Calculations on ScCuSi (scandium copper silicide) in P-62m with r2SCAN meta-GGA yield an elastic constant C11 of 211 GPa, an elastic constant C12 of 60.7 GPa, an elastic constant C13 of 78.5 GPa, an elastic constant C33 of 227 GPa and an elastic constant C44 of 102 GPa.

With r²SCAN+rVV10, we obtain for As2Se3 in R-3m an elastic constant C11 of 119 GPa, an elastic constant C12 of 29.3 GPa, an elastic constant C13 of 19.3 GPa, an elastic constant C33 of 39.9 GPa, an elastic constant C44 of 17.6 GPa and an elastic constant C14 of -8.5 GPa.

Calculations on BaAl2Ge2O8 feldspar with r2SCAN meta-GGA yield an elastic constant C46 of -1.5 GPa.

With r²SCAN+U+rVV10, we obtain for cesium trichlorochromate(II) (CsCrCl3) in C2/c an elastic constant C44 of 4.1 GPa, an elastic constant C55 of 7.2 GPa, an elastic constant C66 of 12.5 GPa, an elastic constant C15 of 0.4 GPa, an elastic constant C25 of -0.4 GPa and an elastic constant C35 of -4.0 GPa.

With r2SCAN meta-GGA, we obtain for AgPdAs2O7 in C2 an elastic constant C11 of 186 GPa, an elastic constant C12 of 61.9 GPa, an elastic constant C13 of 88.5 GPa, an elastic constant C22 of 115 GPa, an elastic constant C23 of 91.9 GPa and an elastic constant C33 of 143 GPa.

Calculations on intermetallic Nd2Co15Ga2 in R-3m with r2SCAN meta-GGA yield an elastic constant C11 of 248 GPa, an elastic constant C12 of 120 GPa, an elastic constant C13 of 93.9 GPa, an elastic constant C33 of 262 GPa, an elastic constant C44 of 35.8 GPa and an elastic constant C14 of -9.5 GPa.

With r2SCAN meta-GGA, we obtain for intermetallic Rh2VGa in P4/mmm an elastic constant C11 of 389 GPa, an elastic constant C12 of 80.3 GPa, an elastic constant C13 of 184 GPa, an elastic constant C33 of 308 GPa, an elastic constant C44 of 128 GPa and an elastic constant C66 of 83.2 GPa.

With r2SCAN meta-GGA, we obtain for intermetallic La3NiAu3 in Imm2 an elastic constant C11 of 92.9 GPa, an elastic constant C12 of 59.9 GPa, an elastic constant C13 of 50.2 GPa, an elastic constant C22 of 106 GPa, an elastic constant C23 of 69.8 GPa and an elastic constant C33 of 96.3 GPa.

With r2SCAN meta-GGA, we obtain for CaZn2(AsO4)2 in P-1 an elastic constant C24 of 0.9 GPa, an elastic constant C25 of -4.0 GPa, an elastic constant C26 of -10.5 GPa, an elastic constant C34 of 2.6 GPa, an elastic constant C35 of 1.8 GPa and an elastic constant C36 of -12.3 GPa.

Calculations on caesium tetrafluoroaluminate (CsAlF4) in P-62m with r2SCAN meta-GGA yield an elastic constant C11 of 58.1 GPa, an elastic constant C12 of 19.4 GPa, an elastic constant C13 of 20.4 GPa, an elastic constant C33 of 143 GPa and an elastic constant C44 of 21.8 GPa.

Calculations on SrSe2 in C2/c with r²SCAN+rVV10 yield an elastic constant C44 of 28.0 GPa, an elastic constant C55 of 11.7 GPa, an elastic constant C66 of 20.8 GPa, an elastic constant C15 of 1.1 GPa, an elastic constant C25 of 4.9 GPa and an elastic constant C35 of 1.4 GPa.

Calculations on CuAu-I ordered InGaAs2 in P-4m2 with r²SCAN+rVV10 yield an elastic constant C11 of 121 GPa, an elastic constant C12 of 26.5 GPa, an elastic constant C13 of 50.4 GPa, an elastic constant C33 of 101 GPa, an elastic constant C44 of 46.8 GPa and an elastic constant C66 of 24.1 GPa.

Calculations on VMo2S4 (vanadium molybdenum sulfide) in C2/c with r2SCAN meta-GGA yield an elastic constant C11 of 214 GPa, an elastic constant C12 of 54.1 GPa, an elastic constant C13 of 65.9 GPa, an elastic constant C22 of 221 GPa, an elastic constant C23 of 53.4 GPa and an elastic constant C33 of 148 GPa.

Calculations on intermetallic Y4In5Ga2 in P2/m with r2SCAN meta-GGA yield an elastic constant C44 of 64.9 GPa, an elastic constant C55 of 19.0 GPa, an elastic constant C66 of 64.5 GPa, an elastic constant C15 of -14.5 GPa, an elastic constant C25 of -2.8 GPa and an elastic constant C35 of 7.5 GPa.

Calculations on Li16Nb2ON8 in R-3 with r2SCAN meta-GGA yield an elastic constant C11 of 174 GPa, an elastic constant C12 of 36.2 GPa, an elastic constant C13 of 54.5 GPa, an elastic constant C33 of 142 GPa, an elastic constant C44 of 85.2 GPa and an elastic constant C14 of 0.1 GPa.

With r2SCAN meta-GGA, we obtain for TaMoGaC (tantalum molybdenum gallium carbide) in P-3m1 an elastic constant C11 of 322 GPa, an elastic constant C12 of 118 GPa, an elastic constant C13 of 171 GPa, an elastic constant C33 of 310 GPa, an elastic constant C44 of 152 GPa and an elastic constant C14 of -6.4 GPa.